W(110) (bare) against a-Si3N4 terminated by NH2 at 4.3 per nm² and NH at 4.3 per nm², initial uptake of Mo(CO)6 after the inhibitor CF3COOH (100 Pa; a layer with a one-molecule gap in each cell wherever it stays), precursor pressure of 10 Pa | transition-state theory on rev-vdW-DF2//r²SCAN+rVV10 (no better than guessing on published processes) (remark: this method missed its lab check on sticking probabilities; first steps on ideal surfaces, not a film's selectivity; one patch of a glass that a learned potential made; the slab has a lower form; this approach missed its lab check on selectivity; uptake on Si3N4 may be too high; uptake on W(110) is rough) | orders of magnitude by which uptake on W(110) is faster than on Si3N4 at 150 °C: 14.4 | orders of magnitude by which uptake on W(110) is faster than on Si3N4 at 250 °C: 12.1 | orders of magnitude by which uptake on W(110) is faster than on Si3N4 at 350 °C: 10.5